Calculated properties

Within r2SCAN+SOC, the (11$\bar{2}$0) Al$_2$La$_2$I surface in P6$_3$/mmc, No. 194 (4.4 Å film) is found to have a density of states within about 0.2 eV of the Fermi level of 0.931 states/eV per atom.